{"formula": "low-density non-crystalline InGaZnO₄ (mass density 5.24 g/cm³)", "case": "Zn atom (bonded to 4 O; 3.49 Å from the defect) at an O vacancy holding one H (charge +1; as H on metal; the missing O was bonded to 1 In, 1 Ga and 1 Zn; nearest metals In at 2.1 Å, Zn at 2.4 Å, Ga at 3.3 Å, In at 3.5 Å and Zn at 3.7 Å)", "xc": "HSE06 on r²SCAN geometries", "remark": "such values missed their lab check; a learned potential made the glass; includes a lasting rearrangement of the glass", "electric quadrupole interaction constant C_Q(⁶⁷Zn) [MHz]": 24.3}